Computed values

| Compound | Space group | Case | Theory | Result |
|---|---|---|---|---|
| Zn2HfO4 | Cmmm | - | DFT (LDA) | mean electronic relative permittivity 4.593; long-wavelength refractive index (mean over directions) 2.143 |
| rhombohedral lanthanum gallium oxide | - | uniaxial [1-100] strain of +3.6%, laterally clamped | DFT-PBEsol | lowest optical phonon at the zone centre (negative if imaginary) 37.83 cm⁻¹; mean electronic relative permittivity 5.160; long-wavelength refractive index (mean over directions) 2.272 |
| zircon (ZrSiO4) | - | +4.5% biaxial strain in (110), no Poisson relaxation | rigid-ion Morse (force field) | energy relative to the unstrained cell 67.87 meV/atom; mean in-plane stress, positive in tension 19.83 GPa |
| MgTiTa | P4/nmm | - | MACE-MPA-0 (machine-learned potential) | energy of formation 0.07 eV per atom |